{"compound": "HfZnAg2Te4", "space_group": "I-42m", "method": "PET-MAD-S 1.6 (machine-learned potential)", "lowest zone-center optical phonon frequency (negative if imaginary) [cm-1]": 30.79}
{"compound": "rubidium dichloroiodate", "space_group": "R-3m", "method": "AFQMC", "cohesive energy per atom [eV per atom]": 2.468}
{"compound": "LaBiO2Se", "space_group": "P21/m", "system": "+3% uniaxial strain along [001], other dimensions held", "method": "PBEsol", "strain-induced change in total energy [meV per atom]": 8.235, "uniaxial normal stress (compression negative) [GPa]": 4.121}
{"compound": "PbCs2Br4", "space_group": "C2/m", "system": "(010) in-plane biaxial strain of +2%, no out-of-plane cell relaxation", "method": "DD-RSH-CAM", "calculated minimum direct band gap [eV]": 5.252}
{"compound": "Ba4SeS2Te", "space_group": "Pmmm", "system": "+1.5% axial strain along [001] at fixed cross-section", "method": "PBEsol", "strain-induced change in total energy [meV per atom]": 1.665, "uniaxial normal stress (compression negative) [GPa]": 0.996}
{"compound": "CuPt2Y", "space_group": "I4/mmm", "method": "PET-OMAD-S (machine-learned potential)", "lowest zone-center optical phonon frequency (negative if imaginary) [cm-1]": 95.55}
{"compound": "ZnCdAu2", "space_group": "P4/mmm", "method": "LAK", "remark": "doubtful: it includes the strain energy of another functional's geometry", "E_f [eV per atom]": -0.16}
{"compound": "Ag3Zr2", "space_group": "P4/nmm", "system": "biaxially strained by +2% in the (100) plane", "method": "r²SCAN", "remark": "without LO-TO splitting", "top zone-centre optical mode [cm-1]": 212}